First-principles data

SSe$_{3}$Zn$_{4}$ in P$\bar{4}$3m, neutral Zn monovacancy, 32-atom supercell by r2SCAN+D4 (remark: doubtful: the moment doesn't fit the electron count, so bands are partly filled on this k-mesh) => net spin moment of the cell 0.889 μB, largest spin moment on one atom 0.130 μB
monoclinic LaTaO4 in P21/c, C substituting for O (site 3 of 4), 6.25% C by optB88-vdW => net spin moment of the cell 2 μB, largest spin moment on one atom 1.126 μB
M'-YTaO4 in P2/c, N substituting for O (3-fold site), 6.25% N by PBEsol => net spin moment of the cell 0.999 μB, largest spin moment on one atom 0.474 μB
MgIn2HfO6 in R3, neutral In vacancy (site 1 of 2), 40-atom cell by optB86b-vdW => net spin moment of the cell 2.997 μB, largest spin moment on one atom 0.499 μB
CrPd$_{14}$Te in P4/mmm, neutral Pd monovacancy (site 3 of 5), 32-atom supercell by PBEsol (remark: doubtful) => net spin moment of the cell 5.15 μB
hexagonal cadmium sulphide, Fe substituting for Cd, site fraction 1/18 by r²SCAN => net spin moment of the cell 4 μB, largest spin moment on one atom 3.446 μB
Au$_{2}$Ba$_{4}$O$_{8}$Sr in I4/mmm, neutral native Sr interstitial, 30-atom supercell by PBEsol (remark: doubtful: the moment doesn't fit the electron count, so bands are partly filled on this k-mesh) => net spin moment of the cell 0.518 μB, largest spin moment on one atom 0.093 μB
K2SrZn2S4 in C2/m, Sb substituting for S (3-fold site), 1 in 24 by r²SCAN => net spin moment of the cell 1 μB, largest spin moment on one atom 0.331 μB